DFT results

SiC (space group P63mc), V on Si's site at the single Shockley stacking fault (3,1) on (0001), 4H polytype, Zhdanov numbers counted towards the Si face, charge +1 | HSE06 on r²SCAN geometries (VASP) (remark: not checked against measurements; uncertain by about 0.005 eV from the potential step across the fault) | energy change on moving the guest from a bulk cubic site on its lower-energy side of the polar fault to the site nearest the fault plane (negative if bound) 0.030 eV | energy change on moving the guest from a bulk cubic site on its lower-energy side of the polar fault to the lowest-energy site near the fault (negative if bound) 0.007 eV
Ru (space group P63/mmc), Be on Ru's site at the I1 stacking fault on (0001) | PBEsol on r²SCAN geometries (remark: not checked against measurements; the reference site may not be converged) | segregation energy at the site closest to the fault plane (negative = bound) -0.129 eV | minimum segregation energy among sites near the fault, negative if attractive -0.162 eV